First-principles data

crystal  symmetry  system  method  result
lanthanum gadolinium vanadium oxide LaGdV2O8  No. 119  155Gd Mössbauer parameters  r2SCAN  isomer shift against a source in SmPd3 (Gd) 0.63 mm/s; quadrupole coupling (Gd) 0.58 mm/s; field gradient Vzz (Gd) 1.33 ×10²¹ V/m²; field gradient's asymmetry (Gd) 0.00
GdRu2Al10  Cmcm  155Gd Mössbauer spectrum  r2SCAN  isomer shift against a source in SmPd3 (Gd) 0.53 mm/s; quadrupole coupling (Gd) -0.91 mm/s; field gradient Vzz (Gd) -2.06 ×10²¹ V/m²; field gradient's asymmetry (Gd) 0.87
CeGdCu2O2Te2  P4mm  155Gd Mössbauer spectrum  r2SCAN  isomer shift against a source in SmPd3 (Gd) 0.57 mm/s; quadrupole coupling (Gd) 8.08 mm/s; field gradient Vzz (Gd) 18.3 ×10²¹ V/m²; field gradient's asymmetry (Gd) 0.07
GdS  Fm-3m  155Gd Mössbauer spectrum  r2SCAN  isomer shift against a source in SmPd3 (Gd) 0.72 mm/s; quadrupole coupling (Gd) -0.20 mm/s; field gradient Vzz (Gd) -0.46 ×10²¹ V/m²; field gradient's asymmetry (Gd) 0.00
Ba2Gd2Co4O11  P2/m  155Gd Mössbauer spectrum  r2SCAN  isomer shift against a source in SmPd3 (Gd) 0.63 mm/s; quadrupole coupling (Gd) 1.28 mm/s; field gradient Vzz (Gd) 2.92 ×10²¹ V/m²; field gradient's asymmetry (Gd) 0.43
rubidium gadolinium indium oxide Rb2GdInO4  No. 164  155Gd Mössbauer parameters  r2SCAN  isomer shift against a source in SmPd3 (Gd) 0.47 mm/s; quadrupole coupling (Gd) 6.11 mm/s; field gradient Vzz (Gd) 13.9 ×10²¹ V/m²; field gradient's asymmetry (Gd) 0.01
cesium gadolinium manganese oxide CsGdMnO3  No. 63  155Gd Mössbauer parameters  r2SCAN  isomer shift against a source in SmPd3 (Gd) 0.51 mm/s; quadrupole coupling (Gd) 8.75 mm/s; field gradient Vzz (Gd) 19.9 ×10²¹ V/m²; field gradient's asymmetry (Gd) 0.53
GdCBr  No. 12  155Gd Mössbauer parameters  r2SCAN+rVV10  isomer shift against a source in SmPd3 (Gd) 0.59 mm/s; quadrupole coupling (Gd) -5.69 mm/s; field gradient Vzz (Gd) -12.9 ×10²¹ V/m²; field gradient's asymmetry (Gd) 0.15
LaGd2Mg3Ir3  Amm2  155Gd Mössbauer spectrum  r2SCAN  isomer shift against a source in SmPd3 (Gd) 0.13 mm/s; quadrupole coupling (Gd) -2.18 mm/s; field gradient Vzz (Gd) -4.96 ×10²¹ V/m²; field gradient's asymmetry (Gd) 0.84
KGdSiTe4  No. 4  155Gd Mössbauer parameters  r2SCAN+rVV10  isomer shift against a source in SmPd3 (Gd) 0.59 mm/s; quadrupole coupling (Gd) -2.65 mm/s; field gradient Vzz (Gd) -6.02 ×10²¹ V/m²; field gradient's asymmetry (Gd) 0.40
gadolinium nickel silicide Gd2Ni3Si5  No. 72  155Gd Mössbauer parameters  r2SCAN  isomer shift against a source in SmPd3 (Gd) 0.57 mm/s; quadrupole coupling (Gd) 2.43 mm/s; field gradient Vzz (Gd) 5.52 ×10²¹ V/m²; field gradient's asymmetry (Gd) 0.72
GdPb3 intermetallic  No. 221  155Gd Mössbauer parameters  r2SCAN  isomer shift against a source in SmPd3 (Gd) 0.62 mm/s
GdCuSnSe2S  Cmcm  155Gd Mössbauer spectrum  r2SCAN  isomer shift against a source in SmPd3 (Gd) 0.55 mm/s; quadrupole coupling (Gd) -2.40 mm/s; field gradient Vzz (Gd) -5.45 ×10²¹ V/m²; field gradient's asymmetry (Gd) 0.25
Gd3CuSnS7  P63  155Gd Mössbauer spectrum  r2SCAN  isomer shift against a source in SmPd3 (Gd) 0.59 mm/s; quadrupole coupling (Gd) -4.61 mm/s; field gradient Vzz (Gd) -10.5 ×10²¹ V/m²; field gradient's asymmetry (Gd) 0.36
GdIrCu intermetallic  No. 74  155Gd Mössbauer parameters  r2SCAN  isomer shift against a source in SmPd3 (Gd) 0.10 mm/s; quadrupole coupling (Gd) -0.33 mm/s; field gradient Vzz (Gd) -0.74 ×10²¹ V/m²; field gradient's asymmetry (Gd) 0.29
gadolinium rhenium boride GdReB4  No. 55  155Gd Mössbauer parameters  r2SCAN  isomer shift against a source in SmPd3 (Gd) 0.54 mm/s; quadrupole coupling (Gd) -3.02 mm/s; field gradient Vzz (Gd) -6.85 ×10²¹ V/m²; field gradient's asymmetry (Gd) 0.84